Calculated properties

Formula; Symmetry; System; Functional; Remark; Result
RbIn2TlSe4; #187; -; r²SCAN; -; calculated band-gap energy 1.09 eV
Re4S5Se3; #156; using the W4S5Se3 cell parameters; r2SCAN+D3(BJ); "doubtful: the cell isn't fully relaxed; without LO-TO splitting"; maximum zone-center phonon frequency (no LO-TO splitting) 361 cm⁻¹
HfPtSe3Te; #156; (0001) biaxial strain, ε∥ = +1.5%, ε⊥ = 0; r2SCAN+D3(BJ); -; lowest optical phonon frequency at Γ (imaginary shown as negative) 19.91 cm⁻¹
CsLi5Bi2; P3m1; -; PET-MAD-S 1.6 (machine-learned potential); -; "Hill shear modulus 11.35 GPa; E_VRH 27.66 GPa; C11 46.05 GPa; C12 9.00 GPa; C13 0.93 GPa; C33 36.01 GPa"
Ti4Al3; P6/mmm; -; MS0; -; electronic DOS in a window of about ±0.2 eV centered on the Fermi energy 0.513 states/eV per atom
TiWPtAl3; #38; -; GGA-PBEsol; without LO-TO splitting; maximum zone-center phonon frequency (no LO-TO splitting) 375 cm⁻¹
SrSnS2; #166; -; DFT-LDA; -; lowest optical phonon frequency at Γ (imaginary shown as negative) 72.76 cm⁻¹
Mo2NiGa; #216; -; HSEsol; without LO-TO splitting; maximum zone-center phonon frequency (no LO-TO splitting) 246 cm⁻¹
Ti2RuZn; #123; uniaxially strained by -2% along [001]; PET-OMAD-S (machine-learned potential); -; "E(ε) − E(0) 2.305 meV per atom; σ (uniaxial, tension positive) -2.452 GPa"
Sn3S; R-3c; -; PET-OMat-S (machine-learned potential); -; formation energy -0.02 eV/atom
GaB4As4Sb; #44; -; r²SCAN; -; volume 16.2 Å^3/atom
GeC2O4; #15; -; HSE; -; calculated minimum vertical band gap 4.075 eV